Simulation summary

r²SCAN run on KLi4AlO4 in #14 finished: effective mass of electrons at an angle of 6° to the crystallographic c axis = 0.60 mₑ, effective electron mass m*_e (⊥ to that direction) = 0.55 mₑ
r2SCAN+U run on SrCo(PO4)2 in #2 finished: electron effective mass along an axis tilted 7 degrees from [111] = 2.4 mₑ, electron effective mass along an axis tilted 19 degrees from [1−1−1] = 6.6 mₑ
r²SCAN run on La2NTeF in #119 finished: electron eff. mass (ab plane) = 0.55 mₑ, m_e*[001] = 6.3 mₑ
r2SCAN+U+rVV10 run on CoSnBr6 in C2/c finished: b-axis electron effective mass = 1.2 mₑ, a-axis electron effective mass = 5.5 mₑ, m_e*[001] = 43 mₑ
r2SCAN+rVV10 run on AgZnCl3 in #15 finished: electron effective mass along an axis tilted 23 degrees from [101] = 0.33 mₑ, electron effective mass along an axis tilted 13 degrees from [10−1] = 0.35 mₑ, b-axis electron effective mass = 0.38 mₑ
r2SCAN+rVV10 run on Rb4GeBr6 in #167 finished: electron eff. mass (ab plane) = 4.2 mₑ, m_e*[001] = 4.4 mₑ
r2SCAN+rVV10 run on C10H16CdN6NiO2 in #15 finished: electron effective mass along an axis tilted 3 degrees from [101] = 5.3 mₑ, electron effective mass along an axis tilted 12 degrees from [10−1] = 29 mₑ
r2SCAN+rVV10 run on C17H18O2 in #4 finished: a-axis electron effective mass = 3.8 mₑ, out-of-plane (⊥ ab) electron effective mass m* = 23 mₑ, b-axis electron effective mass = 26 mₑ
r2SCAN+rVV10 run on silicon phosphide in #164 finished: electron eff. mass (ab plane) = 0.43 mₑ, m_e*[001] = 0.32 mₑ
r2SCAN+U run on ferric vanadate in #74 finished: a-axis electron effective mass = 1.1 mₑ, m_e*[001] = 1.9 mₑ, b-axis electron effective mass = 2.0 mₑ
r²SCAN run on Ag6InF12 in #148 finished: electron eff. mass (ab plane) = 6.8 mₑ, m_e*[001] = 12 mₑ
r²SCAN run on Y3O2F5 in #62 finished: b-axis electron effective mass = 0.83 mₑ, m_e*[001] = 0.85 mₑ, a-axis electron effective mass = 0.86 mₑ
r2SCAN+rVV10 run on ScCl3 in R-3 finished: electron eff. mass (ab plane) = 3.6 mₑ, m_e*[001] = 31 mₑ
r²SCAN run on CaWO4 in I41/a finished: electron eff. mass (ab plane) = 3.1 mₑ, m_e*[001] = 6.3 mₑ
r2SCAN+rVV10 run on Cu3CdCl8 in #12 finished: b-axis electron effective mass = 1.1 mₑ
r2SCAN+U run on AgMnVCl6 in P-31c finished: electron eff. mass (ab plane) = 4.2 mₑ, m_e*[001] = 12 mₑ
r²SCAN run on ponomarevite (K4Cu4OCl10) finished: electron effective mass m_e* at 20° from a = 16 mₑ, b-axis electron effective mass = 38 mₑ
r2SCAN+rVV10 run on K2Li2ThTe4 in #12 finished: b-axis electron effective mass = 0.43 mₑ, m_e*[001] = 0.49 mₑ
r²SCAN run on Na3TmBi2S6 in #12 finished: b-axis electron effective mass = 0.39 mₑ, a-axis electron effective mass = 0.39 mₑ, out-of-plane (⊥ ab) electron effective mass m* = 22 mₑ
r²SCAN run on barium imide in #63 finished: b-axis electron effective mass = 0.29 mₑ, a-axis electron effective mass = 0.48 mₑ, m_e*[001] = 0.50 mₑ
r2SCAN+rVV10 run on C12H16Cl2CuN4O2 in #2 finished: b-axis electron effective mass = 21 mₑ
r2SCAN+U run on V4O5(PO4)2 in #1 finished: effective electron mass m*_e (∥ [1−10]) = 0.91 mₑ, electron effective mass along an axis tilted 15 degrees from [110] = 28 mₑ
r2SCAN+rVV10 run on K3Li3MgBr8 in #166 finished: electron eff. mass (ab plane) = 0.40 mₑ, m_e*[001] = 0.36 mₑ
r²SCAN run on K2CoAgH6 in #164 finished: electron eff. mass (ab plane) = 1.1 mₑ, m_e*[001] = 0.55 mₑ